rev-vdW-DF2 gives a substitutional Pt impurity at the Rh site in C15 LaRh₂ (1/16 substitution) (remark: doubtful) a N(E) within ~0.4 eV of EF of 0.628 states/eV per atom.
LDA+SOC predicts that Hf2 Sb3 Sn1 (P-4m2) has a N(E) within ~0.4 eV of EF of 0.355 states/eV per atom.
PBEsol predicts that V4 W5 (I4/mmm) has a N(E) within ~0.4 eV of EF of 0.795 states/eV per atom.
r2SCAN+rVV10 predicts that Nb4MoNi (P4/mmm) has a N(E) within ~0.4 eV of EF of 0.953 states/eV per atom.
optB88-vdW predicts that a neutral Se vacancy (site 2 of 4) in Hf4 S1 Se4 Te3 (P1) (calculated in a cell of 24 atoms) has a N(E) within ~0.4 eV of EF of 0.342 states/eV per atom.
PBEsol predicts that a substitutional Rb impurity at the K site in scheelite-type potassium perruthenate (1/4 substitution) has a N(E) within ~0.4 eV of EF of 0.600 states/eV per atom, a degree of spin polarisation around EF of 41.86 %, a net spin magnetisation per cell of 3.989 Bohr magnetons and a largest on-site spin moment of 0.411 Bohr magnetons.
OFR2 predicts that a neutral S-on-Ru antisite in RuCu3S4 (I-42m) (32-atom cell) has a N(E) within ~0.4 eV of EF of 0.478 states/eV per atom.
r²SCAN predicts that Ga substituting for B in AlB2-type MgB2 (P6/mmm) (1 in 48) has a N(E) within ~0.4 eV of EF of 0.213 states/eV per atom.
PBEsol predicts that Pd3AgCu2 (P-3m1) has a N(E) within ~0.4 eV of EF of 0.549 states/eV per atom.
HSE06 gives a neutral Zr vacancy in Hf2 N3 Zr2 (P-1) (calculated in a cell of 28 atoms) a N(E) within ~0.4 eV of EF of 0.276 states/eV per atom.
PBEsol predicts that a neutral Pt vacancy in Ba2 Ge1 Ir1 Pt1 (P4/nmm) (calculated in a cell of 30 atoms) has a N(E) within ~0.4 eV of EF of 0.457 states/eV per atom.
TM predicts that a substitutional Y impurity at the Ca site (next to 4 Ca and 12 Pt) in Ca3 La1 Pt8 (Cm) (1/9 substitution) has a N(E) within ~0.4 eV of EF of 0.598 states/eV per atom.
optB86b-vdW gives a substitutional Hg impurity at the Al site (site 1 of 2) in Al3 Mo1 Nb12 (Pmmm) (1/6 substitution) a N(E) within ~0.4 eV of EF of 0.988 states/eV per atom.
PBEsol gives a substitutional Zr impurity at the Hf site (next to 3 Al, 12 Mn and 1 Nb) in Al1 Hf2 Mn8 Nb1 (P3m1) (1/6 substitution) a N(E) within ~0.4 eV of EF of 1.226 states/eV per atom, a degree of spin polarisation around EF of 2.69 %, a net spin magnetisation per cell of 2.243 Bohr magnetons and a largest on-site spin moment of 0.512 Bohr magnetons.
PBEsol gives B substituting for C in V4AlC2 (Cmcm) (1 in 12) a N(E) within ~0.4 eV of EF of 0.631 states/eV per atom.
r2SCAN+rVV10 gives a neutral Rh vacancy in Ge1 Rh2 Si1 Sr2 (P4mm) (calculated in a cell of 24 atoms) a N(E) within ~0.4 eV of EF of 0.556 states/eV per atom.